Calculated properties

We ran r²SCAN shifted to the HSE06 gap on AuK2O6Pu (I4/mmm) and found that its refractive index extrapolated to infinite wavelength is 2.51, its optical dielectric constant is 6.31, its index of refraction at 589 nm is 3.24, its long-wavelength birefringence is 0.666, its optical anisotropy Δn (589 nm) is 1.585 and its photon energy at which the direct absorption coefficient reaches 1 μm⁻¹ is 1.92 eV. When C10H6F3N (P2_12_12_1) is calculated with r²SCAN+rVV10, the distance to the convex hull is 304 meV atom⁻¹, the E_coh is 5.27 eV per atom and the density ρ is 1.64 g/cm^3. When Ba2CoO7Si2 (C2/c) is calculated with HSE06, the theoretical band gap is 4.7 eV. We ran r2SCAN on AlSb4SnZr10 (I422) and found that its shear modulus of elasticity is 58.3 GPa, its Young's modulus E is 150 GPa, its Poisson's ratio ν is 0.29, its density ρ is 7.32 g/cm^3, its B is 116 GPa and its A_U is 0.45. We ran HSE06 on C14H13NO (Pc) and found that its theoretical E_g (direct) is 3.10 eV and its bandgap calculated with spin–orbit coupling (SOC) is 3.10 eV. We ran r2SCAN on Fe3Hf4Ir (Pmmm) and found that its per-atom electron population of the occupied Hf(5d) states is 3.1, its DOS-weighted average of E − E_F over occupied Hf 5d states is -2.64 eV, its per-atom electron population of the occupied Fe(3d) states is 6.9, its DOS-weighted average of E − E_F over occupied Fe 3d states is -1.67 eV, its per-atom electron population of the occupied Ir(5d) states is 7.9 and its DOS-weighted average of E − E_F over occupied Ir 5d states is -3.79 eV. We ran r2SCAN on Ni5Cu2Zn5 (C2/m) and found that its average Bader volume per Ni atom is 12.0 Å3, its average Bader volume per Cu atom is 11.6 Å3 and its average Bader volume per Zn atom is 11.3 Å3. When WNi2Ir (Pmmn) is calculated with r2SCAN, the 5d-projected local density of states at the Fermi level per eV per tungsten atom is 0.74, the 3d-projected local density of states at the Fermi level per eV per nickel atom is 0.64 and the 5d-projected local density of states at the Fermi level per eV per iridium atom is 0.63. When CsLaPo2 (R-3m) is calculated with r²SCAN+rVV10, the DOS effective mass m_d* of the conduction band is 1.4 m0, the conduction band effective density of states N_c at 300 K is 4e+19 cm^-3, the energy distance from the lowest conduction band to the next is 0.85 eV, the hole effective mass m_p* is 0.68 m0, the hole density-of-states effective mass is 1.3 m0 and the effective density of states in the valence band at 300 K is 3.7e+19 cm^-3. We ran r2SCAN on the 119Sn Mössbauer spectrum of Mg2Ni2Sn (C2/c) and found that its isomer shift at Sn nuclei (CaSnO3 or SnO2 standard) is 1.77 mm/s, its quadrupolar splitting for Sn is 1.21 mm/s, its electric field gradient V_zz at Sn is -14.6 ×10²¹ V/m² and its EFG asymmetry (Sn) is 0.16. We ran r2SCAN on C15 TaV2 (Fd-3m) and found that its Bader partial charge averaged over Ta sites is 0.20 e and its Bader partial charge averaged over V sites is -0.10 e. When BaMo2O6Sr (I4/mmm) is calculated with r²SCAN+U, the density of electronic states at ε_F is 0.14 per eV per atom. We ran r2SCAN on AgPdSb2Sr (P4/nmm) and found that its cell volume per atom is 25 Å^3/atom. We ran r²SCAN+rVV10 on Bi3Se2S2 (C2/m) and found that its stiffness coefficient c11 is 40.1 GPa, its stiffness coefficient c12 is 42.9 GPa, its stiffness coefficient c13 is 28.9 GPa, its stiffness coefficient c22 is 78.0 GPa, its stiffness coefficient c23 is 47.2 GPa and its stiffness coefficient c33 is 47.4 GPa. We ran r²SCAN + spin-orbit coupling on CaO12Pd2Sr7 (R32) and found that its VB spin splitting is 0.00 meV and its magnitude of the conduction-band spin splitting is 0.00 meV. When Y4RhBr5 (C2/m) is calculated with r²SCAN+rVV10, the electric field gradient V_zz at Rh is -8.07 ×10²¹ V/m² and the EFG asymmetry (Rh) is 0.99. We ran r2SCAN on BaGa2SnZn (Imm2) and found that its avg. Im ε_inter for λ from 800 to 2500 nm is 38. We ran r2SCAN on PdTi4Zn5 (P4/mmm) and found that its Drude plasma energy ħΩ_p is 2.29 eV, its Fermi velocity v_F (rms) is 2.76 ×10⁵ m/s, its resistivity–mean free path product (ρλ) is 27.2 ×10⁻¹⁶ Ω m², its minimum plasma frequency is 1.21 eV, its maximum plasma frequency is 2.66 eV and its product of bulk resistivity and mean free path (ρ_0λ) along the optimal axis is 20.5 ×10⁻¹⁶ Ω m². We ran r²SCAN+U on AsNi2O6Zn (P1) and found that its heat of formation is -1.3 eV per atom. We ran r2SCAN on Ca3In4Ge2 (P-62m) and found that its C_abs/V of a small sphere in water (400–700 nm) is 12 μm²/μm³ and its C_abs/V of a small sphere in water (700–1350 nm) is 4.1 μm²/μm³. When AcLaO2Se (I4mm) is calculated with r2SCAN, the DOS effective mass m_d* of the conduction band is 0.81 m0, the conduction band effective density of states N_c at 300 K is 1.8e+19 cm^-3, the energy distance from the lowest conduction band to the next is 0.27 eV, the hole effective mass m_p* is 0.86 m0, the hole density-of-states effective mass is 3.7 m0 and the effective density of states in the valence band at 300 K is 1.8e+20 cm^-3. We ran r²SCAN+rVV10 on C12H18N4O6 (P21/c) and found that its per-atom electron population of the occupied N(2p) states is 3.2 and its band center ε_2p − E_VBM of occupied N states is -3.87 eV. We ran r²SCAN+U+rVV10 on Tl2VBr2Cl4 (Immm) and found that its total magnetic moment per atom is 0.0 μB/atom. We ran HSE06 on Mg4N8Nb3Ta (R-3m) and found that its theoretical band gap is 0.0 eV.